{"formula": "rhombohedral In₃GaP₄", "sg": "R3m", "xc": "rev-vdW-DF2", "remark": "doubtful: it includes the strain energy of another functional's geometry", "formation energy [eV per atom]": -0.22}